We ran r2SCAN+rVV10 shifted to the HSE06 gap on C$_{5}$H$_{12}$N$_{8}$O$_{8}$ [I-4] and found that its refractive index extrapolated to infinite wavelength is 1.73, its high-frequency dielectric constant is 2.98, its refractive index at 589 nm is 1.76, its long-wavelength birefringence is 0.277, its birefringence Δn at 589 nm is 0.304 and its Abbe number is 32.
When La2O2(O2) [C2/m] is calculated with r2SCAN shifted to the HSE06 gap, the refractive index extrapolated to infinite wavelength is 1.96, the high-frequency dielectric constant is 3.83, the refractive index at 589 nm is 1.99, the long-wavelength birefringence is 0.082, the birefringence Δn at 589 nm is 0.089 and the Abbe number is 41.